compound	space group	theory	maximum zone-center phonon frequency without the nonanalytic correction [cm^-1]	Raman shift of the strongest line from 120 to 400 cm⁻¹ [cm^-1]	dS/dΩ of the strongest Raman line within 120–400 cm⁻¹ [10⁻⁹ per cm and steradian]	Raman efficiency summed over all non-longitudinal modes between 120 and 400 cm⁻¹ [10⁻⁹ per cm and steradian]	peak area of the strongest Raman mode in the 120–400 cm⁻¹ region normalized to the area of the entire spectrum [%]
potassium fluoroselenite (KSeO2F)	Pc	r2SCAN meta-GGA	908	332	277.1	795.9	22